First-principles data

formula & space group & theory & result \\
\hline
fluorite-type PtSn2 & - & DFT-r2SCAN & DOS near EF (about ±0.2 eV) 0.306 states/eV per atom; mean Fermi velocity ⟨vF⟩ 9.626 10⁵ m/s \\
ordered Mg0.5Zn0.5S0.25Se0.25Te0.5 & P4mm & rev-vdW-DF2 & a-axis length 3.917 Å; c 11.54 Å; calculated density 5.115 g/cc; ⟨dNN⟩ 2.628 Å \\